DFT results

With a mean-field microkinetic model on r2SCAN+rVV10//rev-vdW-DF2 (worse than guessing on published processes), we obtain for thermally driven atomic layer deposition of ruthenium on its own (0001) surface with O₃ dosed after Ru(cod)(CO)₃ (doses: 10 Pa for 2 s then 100 Pa for 10 s, with 5 s purges, cod: 1,5-cyclooctadiene) (remark: this model missed its lab check; the model has no sink for the precursor's carbon, so any that stays limits growth; self-limited growth) a net GPC (Ru, 400 °C) of 2.4 atoms/nm².
Calculations on a carbon-for-oxygen substitution next to hydrogen in an interstitial position (C_O–Hᵢ) in monoclinic ZrO₂ in P2₁/c, No. 14 (charge -1, on the O site with 4 Zr at 2.15 to 2.27 Å, atom: O with 4 Zr at 2.11 to 2.34 Å, 2.7 Å from the defect) with PBEsol ΔSCF on r2SCAN geometries (remark: such values missed their lab check) yield an O 1s core-level shift relative to the same site in the perfect crystal of -0.31 eV and an O 1s XPS chemical shift vs. the mean of all oxygen sites in the defect-free crystal of -0.08 eV.
With PBEsol on r2SCAN+rVV10 geometries, we obtain for a free-standing (111) film of 5 cation layers cut from monoclinic (P21/c) HfO2 (with 1 H2O taken up on each face per 49 Å² cell) (remark: not checked against measurements) an E_rel w.r.t. monoclinic P21/c bulk and H₂O(g) at 0 K of 252.7 meV per cation.
Calculations on EtCOOH adsorbed on bare Cu(111) (molecularly adsorbed at 1.14 per nm²) with r2SCAN+rVV10 (remark: this method missed its lab check) yield an adsorption energy E_ads (negative = exothermic) of -0.72 eV.